DFT results

HSE06 on r2SCAN geometries predicts that SnO<sub>2</sub> (tetragonal, P42/mnm) with 6.25% W occupancy of the Sn site (1.7×10²¹ cm⁻³) (periodic charge-neutral doping, pristine r2SCAN lattice constants, SOC not included) (remark: not checked against measurements; dopant states pin the Fermi level, so the carrier count is an estimate) has a mean energy of the lowest majority-spin W d level in the conduction band (above the valence band edge) of 3.58 eV, a bottom of the lowest majority-spin W d level in the conduction band (above the valence band edge) of 3.53 eV, a top of the lowest majority-spin W d level in the conduction band (above the valence band edge) of 3.63 eV, an occupation of the lowest majority-spin W d state in the CB of 99 % and a share on W of the lowest majority-spin W d level in the conduction band of 70 %.

r2SCAN meta-GGA gives SnO<sub>2</sub> (tetragonal, P42/mnm) with 4.17% W occupancy of the Sn site (1.1×10²¹ cm⁻³) (periodic charge-neutral doping, pristine r2SCAN lattice constants, SOC not included) (remark: not checked against measurements; dopant states pin the Fermi level, so the carrier count is an estimate) a mean energy of the lowest majority-spin W d level in the conduction band (above the valence band edge) of 3.04 eV, a bottom of the lowest majority-spin W d level in the conduction band (above the valence band edge) of 3.00 eV, a top of the lowest majority-spin W d level in the conduction band (above the valence band edge) of 3.08 eV, an occupation of the lowest majority-spin W d state in the CB of 33 % and a share on W of the lowest majority-spin W d level in the conduction band of 65 %.